DFT results

Within HSE06 on r2SCAN+rVV10 geometries, an unsupported (001) nanosheet comprising 6 cationic layers of orthorhombic Pca21-HfO$_{2}$ (polar axis [001], 3 H$_{2}$O added to each side of the 26 Å² surface cell, positive and negative refer to the as-cut polarization) (remark: the same calculation in r2SCAN+rVV10 missed its lab check; the film left that phase as it relaxed, and what it became depends on the search; rough, as the bare film leaves this phase) is found to have a ΔE per adsorbed H$_{2}$O with respect to the clean film (negative when adsorption is favored) of -0.896 eV.
an unsupported (111) nanosheet comprising 5 cationic layers of orthorhombic Pca21-ZrO$_{2}$ (c-axis polarization, 3 H$_{2}$O added to each side of the slab, in-plane cell area 46 Å²) was studied in PBEsol on r2SCAN+rVV10 geometries (remark: the same calculation in r2SCAN+rVV10 missed its lab check; includes the effect of the field from its faces' net charge), where its ΔE per adsorbed H$_{2}$O with respect to the clean film (negative when adsorption is favored) equals -1.233 eV.
Within LDA on r2SCAN+rVV10 geometries, a t-Hf$_{0.5}$Zr$_{0.5}$O$_{2}$ (112) slab in vacuum (P42/nmc, 8 cation layers) (indices defined for lattice constants 3.6, 3.6, 5.2 Å, hafnium and zirconium occupying alternate planes, double-sided adsorption with 5 H$_{2}$O per side in a 37 Å² cell) (remark: the same calculation in r2SCAN+rVV10 missed its lab check; the film left that phase as it relaxed, and what it became depends on the search; rough, as the bare film leaves this phase) is found to have a ΔE per adsorbed H$_{2}$O with respect to the clean film (negative when adsorption is favored) of -1.556 eV.